Calculated properties

| Crystal | System | Theory | Remark | Result |
|---|---|---|---|---|
| gaseous CuS | name: copper monosulfide | binary-encounter-Bethe (BEB) theory on G0W0 levels//ωB97X-D3(BJ) | not checked against measurements | peak total electron-impact ionization cross section 7.54 Å²; electron energy at the peak of the ionization cross section 88 eV |
| gaseous Li(dmae) | name: (2-dimethylaminoethoxo)lithium | binary-encounter-Bethe (BEB) theory on Hartree-Fock orbitals with an ωB97M-V threshold | this method missed its lab check | peak total electron-impact ionization cross section 16.2 Å² |
| gaseous Ge(OH)(acac) | name: (acetylacetonato)(hydroxo)germanium | binary-encounter-Bethe (BEB) theory on G0W0 levels//ωB97X-D3(BJ) | this method missed its lab check | peak total electron-impact ionization cross section 21.1 Å² |
| gaseous Zn(CH2SiMe3)Cl | name: chloro(trimethylsilylmethyl)zinc | binary-encounter-Bethe (BEB) theory on G0W0 levels//ωB97X-D3(BJ) | this method missed its lab check | peak total electron-impact ionization cross section 22.1 Å² |
| gaseous GaH3(OMe2) | name: (dimethyl ether)trihydridogallium | binary-encounter-Bethe (BEB) theory on G0W0 levels//ωB97X-D3(BJ) | this method missed its lab check | peak total electron-impact ionization cross section 12.0 Å² |
| gaseous SnCl2(AsH3) | name: (arsine)dichlorotin | binary-encounter-Bethe (BEB) theory on G0W0 levels//ωB97X-D3(BJ) | this method missed its lab check | peak total electron-impact ionization cross section 17.2 Å² |
| gaseous SiMe3(iBu) | name: isobutyltrimethylsilane | binary-encounter-Bethe (BEB) theory on G0W0 levels//ωB97X-D3(BJ) | this method missed its lab check | peak total electron-impact ionization cross section 25.2 Å² |
| gaseous InBr2 | name: indium dibromide | binary-encounter-Bethe (BEB) theory on G0W0 levels//ωB97X-D3(BJ) | this method missed its lab check | peak total electron-impact ionization cross section 13.0 Å² |
| gaseous AlH(OH)2 | name: hydridodihydroxoaluminium | binary-encounter-Bethe (BEB) theory on Hartree-Fock orbitals with an ωB97M-V threshold | this method missed its lab check | peak total electron-impact ionization cross section 6.40 Å² |
| gaseous AlMe(OH) | name: hydroxo(methyl)aluminium | binary-encounter-Bethe (BEB) theory on G0W0 levels//ωB97X-D3(BJ) | this method missed its lab check | peak total electron-impact ionization cross section 8.64 Å² |
| gaseous IrOBr2 | name: dibromooxoiridium | binary-encounter-Bethe (BEB) theory on G0W0 levels//ωB97X-D3(BJ) | not checked against measurements | peak total electron-impact ionization cross section 15.4 Å²; electron energy at the peak of the ionization cross section 70 eV |
| gaseous C6F14 | name: perfluorohexane | binary-encounter-Bethe (BEB) theory on G0W0 levels//ωB97X-D3(BJ) | this method missed its lab check | peak total electron-impact ionization cross section 24.2 Å² |
| gaseous Hf(NEtMe) | name: (ethylmethylamido)hafnium | binary-encounter-Bethe (BEB) theory on G0W0 levels//ωB97X-D3(BJ) | not checked against measurements | peak total electron-impact ionization cross section 18.8 Å²; electron energy at the peak of the ionization cross section 62 eV |
| gaseous RhCp(C2H4)2 | name: (cyclopentadienyl)bis(ethylene)rhodium | binary-encounter-Bethe (BEB) theory on G0W0 levels//ωB97X-D3(BJ) | not checked against measurements | peak total electron-impact ionization cross section 31.8 Å²; electron energy at the peak of the ionization cross section 70 eV |
| gaseous SiH3(NHtBu) | name: (tert-butylamino)silane | binary-encounter-Bethe (BEB) theory on Hartree-Fock orbitals with an ωB97M-V threshold | this method missed its lab check | peak total electron-impact ionization cross section 16.8 Å² |
| gaseous BBr3(py) | name: tribromo(pyridine)boron | binary-encounter-Bethe (BEB) theory on Hartree-Fock orbitals with an ωB97M-V threshold | this method missed its lab check | peak total electron-impact ionization cross section 25.1 Å² |